Interstitial Rh in wurtzite GaN [P63mc] (charge +2, spin 1/2, about Cs symmetry, nucleus: Ga with 4 N at 1.82 to 2.11 Å and 1 Rh at 2.30 Å, 2.3 Å from the atom with the most spin, mean of 2 alike) was studied in HSE06, where its quadrupole coupling eQVzz/h of ⁶⁹Ga equals -66.6 MHz, its field-gradient asymmetry η equals 0.32, its net spin on the atom (in its Voronoi cell) equals -0.004 electrons, its net s spin on the atom (in its PAW sphere) equals -0.002 electrons and its net p spin on the atom (in its PAW sphere) equals -0.002 electrons.